- K solute atom in the Σ9 (221)/[1-10] symmetric tilt GB of face-centred cubic Au, substitutional at an Au site 2.5 Å from the GB plane, one solute per 0.77 nm²: r²SCAN (remark: this method missed its lab check) segregation energy relative to a substitutional site in bulk Au (negative = favorable segregation) -0.53 eV